Calculated properties

Crystal; Symmetry; Functional; Bulk modulus B [GPa]
ordered FeAs0.5Sb0.5; Amm2; PET-OMat-S (machine-learned potential); 102